According to r2SCAN+rVV10, Bi2NiO4 (P4/ncc) has a cell volume per atom of 14 Å3/atom. According to DFT (r2SCAN), a (2 1 0)-oriented Mg3Cu2 surface (P4132) has a vacuum work function of 3.6 eV. According to DFT (r2SCAN), a (1 0 -1)-oriented Bi3GeVMoO12 surface (P2) has a surface energy γ of 0.8 J/m2. According to r2SCAN+rVV10, TbEr3Br6 (P2/m) has a modulus of rigidity of 17 GPa and a tensile modulus of 42 GPa. At the the study of a defect (r2SCAN, against HSE06's band edges) level, a H interstitial defect in K2Cu2HfTe4 (P42/mcm) shows a formation energy of interstitial H⁺ with the Fermi level at the valence band maximum of 1.26 eV. At the DFT (r2SCAN) level, LiBa2IrO6 (Fm-3m) shows an E_form of -2.0 eV/atom. At the hybrid DFT (HSE06) level, Zn10Pd3O16 (Pmmm) shows a cell volume per atom of 11 Å3/atom. At the r2SCAN+rVV10 level, CsLa3Te4 (R-3m) shows a density ρ of 5.79 g/cm3, an E_compound − E_competing phases of 7 meV atom⁻¹, an E_coh of 4.73 eV/atom and a total DOS at the Fermi energy of 0.45 per eV per atom. At the hybrid DFT (HSE06) level, Er2TeSe2 (Immm) (remark: 4f levels left out) shows a computed energy gap of 2.0 eV. At the DFT (r2SCAN) level, a (0 1 0)-oriented La2Pd3Ge5 surface (Ibam) shows a vacuum work function of 4.1 eV. At the B3LYP level, Li3GeBO5 (P21/c) shows a net spin moment of 0.0 μB/atom. According to r2SCAN (on a learned potential's structures, which DFT didn't relax again where its forces were small, with any size correction from that potential's own relaxations), dicalcium aluminate (Ca2Al2O5) (Ima2) (remark: here with no correction for the supercell's size) has a migration energy Em for 3D diffusion of H_i of 1.09 eV. At the DFT (r2SCAN) level, Mg3SbN (Pm-3m) shows a density ρ of 4.24 g/cm3, an E_compound − E_competing phases of -35 meV atom⁻¹ and an E_coh of 3.25 eV/atom. At the DFT (r2SCAN) level, a (10-12)-oriented HgScHf2N2 surface (P63/mmc) shows a vacuum work function of 3.6 eV. According to r2SCAN+U+rVV10, VMoO5 (P4/n) has a net spin moment of 0.0 μB/atom. According to r2SCAN+rVV10, against HSE06's band edges, Te on I's site in Ga2ThI6 (P21/c) has a donor level below the CBM of 2.19 eV, an acceptor ionization energy ΔEA from the valence band edge of 0.97 eV and a depth of the deepest CTL from the closest band edge of 0.97 eV.